First-principles data

At the PET-OMat-S (machine-learned potential) level, LiAu₂Si (No. 225) shows a shear modulus (Hill average) of 19.16 GPa, a Young's modulus (Hill average) of 53.67 GPa, an elastic constant C11 of 98.71 GPa, an elastic constant C12 of 85.79 GPa, an elastic constant C44 of 38.10 GPa and a Poisson's ratio (Hill average) of 0.401.
According to PBEsol, W2IrCu (Cmmm) has a formation energy of 0.06 eV per atom.
According to PET-OMat-S (machine-learned potential), NaGeSb (P63mc) (+2% biaxial strain in the (0001) plane) has a volume of 29.3 Å³ per atom.
At the r2SCAN level, Ruddlesden-Popper Ba₂ZrO₄ (No. 139) (pressure: 12 GPa) shows a lowest optical phonon at the zone centre (negative if imaginary) of 103.8 cm⁻¹, a mean electronic relative permittivity of 4.239, a long-wavelength refractive index (mean over directions) of 2.059 and a birefringence (extraordinary less ordinary index) of 0.046.
According to r2SCAN, paramontroseite vanadium dioxide ((001) plane strained biaxially by +1%) has a lowest optical phonon at the zone centre (negative if imaginary) of -68.51 cm⁻¹.
At the PBEsol level, TiAg₂Au (No. 139) shows a formation energy of -0.09 eV per atom.
At the r²SCAN+D4 level, LiBeAs (P63mc) shows a mean electron effective mass of 0.39 electron masses.
At the PBEsol level, Ni₄ZnCuAl₂ (No. 65) shows a density of states within about 0.2 eV of the Fermi level of 0.358 states/eV per atom, a shear modulus (Hill average) of 80.69 GPa, a Young's modulus (Hill average) of 210.7 GPa, a Poisson's ratio (Hill average) of 0.305, a longitudinal speed of sound in a polycrystal of 6.152 km/s and a transverse speed of sound in a polycrystal of 3.256 km/s.
At the RPA@r²SCAN level, LiYAuIn (No. 216) shows a formation energy of -0.67 eV per atom.
According to vdW-DF2, MgCdPbZnSe₄ (No. 82) (ε = +2% along [110], all other strain components zero) has an energy relative to the unstrained cell of 1.728 meV/atom and a uniaxial stress, positive in tension of 0.941 GPa.
At the rev-vdW-DF2 level, Ti₄GaSnN₂ (No. 187) shows a density of states within about 0.2 eV of the Fermi level of 0.559 states/eV per atom.
According to r2SCAN, La6AsP3Se2 (C2) has a lattice constant a of 7.464 Å, a lattice constant b of 12.97 Å, a lattice constant c of 7.461 Å, a density of 5.655 g/cm³, a mean distance to the nearest neighbour of 3.004 Å and a β of the conventional cell of 109.5 °.
At the LMBJ level, coesite (silica) shows a calculated band gap of 8.42 eV. In experiments on SiO2 (phase not stated), the band gap is 9.0 eV (indirect).
At the PBEsol level, lead(IV) sulfide (No. 58) shows a lowest optical phonon at the zone centre (negative if imaginary) of -47.24 cm⁻¹.
At the revTPSS level, Y3Sb2Se (C2/m) shows a calculated band gap of 0.00 eV.
According to PBEsol, V₅Pt (No. 65) (in the unit cell of Ta₅Pt) has a calculated band gap of 0.00 eV.